With DFT (PBEsol), we obtain for Y₄RuCo [I422, No. 97] a lowest optical-branch frequency at the BZ center (negative for an imaginary mode) of 65.09 1/cm.